Formula & Symmetry & Case & Theory & Remark & Result & lab value \\
\hline
VNbO4 & P21 & - & GGA-PBEsol & - & electronic density of states near the Fermi level (within about 0.4 eV) 0.442 states/eV per atom; DOS spin polarization near E$_F$ 70.63 %; highest spin moment of any atom 1.295 μB & - \\
W2MoS3Se3 & Cm & sheet, 1 layer & MACE-MPA-0+D3(BJ) (machine-learned potential) & - & cleaving energy 0.5 J m-2 & - \\
MnP-type PdGe & Pnma & (010) surface, 3.6 Å film & GGA-PBEsol & - & work function 4.8 eV & - \\
C16 Al$_2$Cu & - & (101) surface, film 5.6 angstroms in thickness & GGA-PBEsol & - & work function 4.5 eV & - \\
trigonal ordered Ga$_{0.25}$Al$_{0.75}$N & No. 156 & substitutional In impurity at the Ga site, on 1 of 4 sublattice sites & GGA-PBEsol & - & lattice constant a 3.151 Å; lattice parameter c 10.16 Å; doped-site bond distance d$_{avg}$, averaged over the 4 nearest neighbours 2.084 Å; volumetric strain based on volume per atom 2.172 % & - \\
monoclinic BiSbSeTe$_2$ & No. 10 & - & PBE+D3(BJ) & - & average interlayer spacing 9.851 Å & - \\
rocksalt lithium chloride & No. 225 & - & RPBE+D3 & - & low-frequency dielectric constant 21 & static permittivity 11.05 (NaCl type) \\
monoclinic As$_3$B$_{12}$BiP$_6$Sb$_2$ & No. 6 & neutral As-on-B antisite (site 9 of 9), 24-atom host supercell, chemical potentials taken from the elemental phases & LDA & doubtful: it includes the strain energy of another functional's geometry & ΔE$_f$ 2.5 eV & - \\
rhombohedral nickel germanide (NiGe) & No. 166 & (11$\bar{2}$0) surface, film 5.6 angstroms in thickness & LDA & - & work function 4.5 eV & - \\
tellurium-I & - & (0001) surface, film 5.9 angstroms in thickness & r²SCAN & - & surface energy 0.3 J m-2 & - \\
trigonal AsGa$_6$P$_2$Sb$_3$ & No. 157 & (10$\bar{1}$0) surface, film 6.2 angstroms in thickness & r²SCAN & - & ionization potential (IP) 5.3 eV & - \\
LiZnPS4 & I-4 & Sn substituting for P, 1 in 5 & r²SCAN & - & lattice constant a 5.729 Å; lattice parameter c 9.282 Å; doped-site bond distance d$_{avg}$, averaged over the 4 nearest neighbours 2.383 Å; volumetric strain based on volume per atom 2.359 % & - \\
wurtzite GaN & P63mc & (10-10) surface, 8.4 Å film & PBE+D3(BJ) & doubtful: it includes the strain energy of another functional's geometry & surface energy 1.9 J m-2 & - \\
orthorhombic CrS$_8$Sn$_2$W & No. 25 & free-standing 2D crystal, 1-layer-thick film & r²SCAN & doubtful & work function 3.9 eV & - \\
orthorhombic ordered Pt$_2$Ge$_{0.5}$Si$_{0.5}$ & No. 65 & substitutional Sb impurity at the Ge site, on 1 of 4 sublattice sites & r²SCAN & - & ΔE$_{sub}$ 0.9 eV & - \\
Pd2Pt2SiGe3 & I4mm & - & r²SCAN & - & calculated E$_{gap}$ 0.0 eV & - \\